DFT results

Task: estimate the ωB97X-D3(BJ) result for the transition state of the gas-phase ligand exchange Ta(N(CH3)2)5 + Si2H6 → TaH(N(CH3)2)4 + CH3N(CH3)SiH2SiH3 (singlet path).
Answer: Ta-N distance (breaking bond) 2.31 Å, Ta-N Mayer bond order (breaking bond) 0.39, Si-H distance (breaking bond) 1.60 Å, Si-H Mayer bond order (breaking bond) 0.51, Ta-H distance (forming bond) 1.96 Å and Ta-H Mayer bond order (forming bond) 0.37